Calculated properties

[SevenNet-l3i5 (machine-learned potential)] PdNiGe (#189): C44 = 47.78 GPa
[PET-OMAD-S (machine-learned potential)] Be₂HgSeTe₂ (#119): C44 = 35.11 GPa, VRH Poisson's ratio = 0.293, longitudinal acoustic velocity (polycrystalline average) = 3.813 km/s, speed of sound (shear waves, polycrystal) = 2.062 km/s, Debye temperature derived from elastic moduli = 237.9 K
[PBE] In5P3As2 (R3m) (remark: doubtful): C44 = 24.81 GPa, VRH Poisson's ratio = 0.286, empirical Vickers hardness estimate = 4.102 GPa, longitudinal acoustic velocity (polycrystalline average) = 4.301 km/s, speed of sound (shear waves, polycrystal) = 2.355 km/s, Debye temperature derived from elastic moduli = 258.4 K
[SevenNet-0 (machine-learned potential)] stannite ZnAg₂SiS₄: C44 = 14.84 GPa, VRH Poisson's ratio = 0.372, longitudinal acoustic velocity (polycrystalline average) = 4.059 km/s, speed of sound (shear waves, polycrystal) = 1.833 km/s, Debye temperature derived from elastic moduli = 221.8 K
[SevenNet-0 (machine-learned potential)] Na2CoCrO4 (P-3m1): C44 = 24.91 GPa, VRH Poisson's ratio = 0.303, longitudinal acoustic velocity (polycrystalline average) = 5.592 km/s, speed of sound (shear waves, polycrystal) = 2.971 km/s, Debye temperature derived from elastic moduli = 448.6 K
[SevenNet-0 (machine-learned potential)] ZnScGaC2 (P-4m2): C44 = 59.08 GPa, VRH Poisson's ratio = 0.345
[MACE-MPA-0 (machine-learned potential)] MnCoPd (P3m1): C44 = 40.55 GPa, VRH Poisson's ratio = 0.326, longitudinal acoustic velocity (polycrystalline average) = 4.621 km/s, speed of sound (shear waves, polycrystal) = 2.350 km/s, Debye temperature derived from elastic moduli = 328.9 K
[EAM (force field)] CoNi4Pd5 (P-6m2): C44 = 36.21 GPa, VRH Poisson's ratio = 0.363, longitudinal acoustic velocity (polycrystalline average) = 4.610 km/s, speed of sound (shear waves, polycrystal) = 2.139 km/s, Debye temperature derived from elastic moduli = 303.1 K